DFT results

Task: estimate the RPBE on r2SCAN geometries result for vacancy-mediated migration of Ir in C1 Ta1 (space group Fm-3m) (substitutional on the C site, paired with V_C) (remark: not checked against measurements).
Answer: solute–vacancy binding energy (positive = attractive) 0.15 eV

Q: What does PBEsol on r2SCAN geometries give for vacancy-mediated migration of Sb in B2 Ta1 (space group P6/mmm) (substitutional on the Ta site, paired with V_Ta) (remark: not checked against measurements)?
A: The solute–vacancy binding energy (positive = attractive) is 0.40 eV.

Task: estimate the r²SCAN result for vacancy-mediated migration of Mn in Nb1 Si2 (space group P6222) (substitutional on the Nb site, paired with V_Nb) (remark: not checked against measurements).
Answer: solute–vacancy binding energy (positive = attractive) 0.15 eV

Task: estimate the PBEsol on r2SCAN geometries result for In migration by the vacancy mechanism in ScAl (space group Pm-3m) (starting from In on Sc's site and a vacancy of Sc, whose lowest pair has In moved to Al's site) (remark: not checked against measurements; the host rearranges differently round the pair and the lone vacancy).
Answer: solute–vacancy binding energy (positive = attractive) 0.30 eV